Computed values

Compound & Case & Functional & Remark & Result \\
\hline
amorphous GaZnO_x (Ga/Zn = 2/1) & defects: none & HSE06 on r2SCAN geometries & such values missed their lab check; a learned potential made the glass & maximum mean magnitude of the ⁶⁷Zn nuclear quadrupole coupling constant C_Q over 8 quenched samples 26.0 MHz; 1σ inter-sample scatter of the mean ⁶⁷Zn NQCC magnitude, C_Q, over 8 quenched models 2.0 MHz; average magnitude of the ⁷¹Ga quadrupole coupling constant C_Q, mean of 8 quenched samples 16.6 MHz; mean size of the quadrupole coupling C_Q of ⁷¹Ga, lowest of 8 quenched samples 15.6 MHz; mean size of the quadrupole coupling C_Q of ⁷¹Ga, highest of 8 quenched samples 17.4 MHz; 1σ scatter of the mean quadrupole coupling constant magnitude C_Q of ⁷¹Ga over 8 quenched samples 0.8 MHz \\
amorphous InGaZnO_x (In/Ga/Zn molar ratio 5/1/6) & 36 Zn atoms, defect-free, melt-quenched sample 7 & LAK on r2SCAN geometries & such values missed their lab check; a learned potential made the glass & mean abs(C_Q) of Zn-67 over all sites 20.9 MHz; site-averaged magnitude of the ⁶⁷Zn NMR quadrupolar coupling C_Q (27 sites with 4 O in the first coordination shell) 21.6 MHz; site-averaged magnitude of the ⁶⁷Zn NMR quadrupolar coupling C_Q (8 sites with 5 O in the first coordination shell) 18.7 MHz \\
amorphous GaZnO_x (Ga/Zn = 1/1) & defects: none & r2SCAN with semicore states & such values missed their lab check; a learned potential made the glass & maximum mean magnitude of the ⁶⁷Zn nuclear quadrupole coupling constant C_Q over 8 quenched samples 24.5 MHz; 1σ inter-sample scatter of the mean ⁶⁷Zn NQCC magnitude, C_Q, over 8 quenched models 1.2 MHz; average magnitude of the ⁷¹Ga quadrupole coupling constant C_Q, mean of 8 quenched samples 17.3 MHz; mean size of the quadrupole coupling C_Q of ⁷¹Ga, lowest of 8 quenched samples 15.2 MHz; mean size of the quadrupole coupling C_Q of ⁷¹Ga, highest of 8 quenched samples 18.4 MHz; 1σ scatter of the mean quadrupole coupling constant magnitude C_Q of ⁷¹Ga over 8 quenched samples 1.1 MHz \\